Computed values

HfSnSe4 (space group #10)
functional: optB88-vdW
density of states within about 0.4 eV of the Fermi energy: 0.284 states/eV per atom
mixing energy relative to SnSe2 and HfSe2 in the P-3m1 structure: 49.10 meV atom⁻¹

RbTiPBr2 (space group P-6m2), neutral Cu interstitial, 35-atom cell
functional: DFT-PBEsol
density of states within about 0.4 eV of the Fermi energy: 0.307 states/eV per atom

RbAu4In6 (space group #187), Cu incorporated on the Au sublattice (9-fold site), x_Cu = 25%
functional: DFT (r2SCAN)
density of states within about 0.4 eV of the Fermi energy: 0.320 states/eV per atom

Hf4NbC5 (space group #139)
functional: PW91
density of states within about 0.4 eV of the Fermi energy: 0.213 states/eV per atom

TiPdGe (space group P31m)
functional: PBE+rVV10L
density of states within about 0.4 eV of the Fermi energy: 0.630 states/eV per atom

Ti3CoPd2Ge3 (space group Amm2)
functional: DFT-PBE
density of states within about 0.4 eV of the Fermi energy: 0.738 states/eV per atom

Mn (manganese) (space group #213)
functional: revPBE
density of states within about 0.4 eV of the Fermi energy: 1.393 states/eV per atom

CdAg3 (space group #221)
functional: vdW-DF-C09
remark: doubtful
density of states within about 0.4 eV of the Fermi energy: 0.249 states/eV per atom
mixing energy relative to Cd and Ag in the Fm-3m structure: -65.38 meV atom⁻¹

K (potassium) (space group #229)
functional: DFT-PBE
density of states within about 0.4 eV of the Fermi energy: 0.774 states/eV per atom
ħω_p (directional average): 4.160 eV
directionally averaged resistivity–mean free path product: 22.42 10⁻¹⁶ Ω m²
observed: plasma energy = 3.84 eV (300 K, extrapolated from infrared, Drude fit from infrared)

ZrTaSi2 (space group #166), Mo incorporated on the Zr sublattice, site fraction 1/7
functional: DFT-PBE
density of states within about 0.4 eV of the Fermi energy: 0.457 states/eV per atom

ordered PtSe1.25Te0.75 (space group #156), Cl incorporated on the Te sublattice (site 1 of 3), site fraction 1/9
functional: PBE+D3(BJ)
density of states within about 0.4 eV of the Fermi energy: 0.346 states/eV per atom

ordered W0.75Mo0.25STe (space group #6)
functional: DFT (LDA)
density of states within about 0.4 eV of the Fermi energy: 0.324 states/eV per atom

HfTi2C3 (space group P-3m1)
functional: DFT-PBE
density of states within about 0.4 eV of the Fermi energy: 0.158 states/eV per atom

LaCo3NiZn (space group #187)
functional: optB88-vdW
density of states within about 0.4 eV of the Fermi energy: 1.094 states/eV per atom
spin polarization P close to the Fermi level: -52.03 %
largest on-site spin moment: 1.164 μB

Ba2TaSnO6 (space group P4/mmm)
functional: r2SCAN+rVV10+SOC
density of states within about 0.4 eV of the Fermi energy: 0.150 states/eV per atom

NiPd (space group P4mm)
functional: DFT-PBEsol
density of states within about 0.4 eV of the Fermi energy: 1.469 states/eV per atom
largest on-site spin moment: 0.787 μB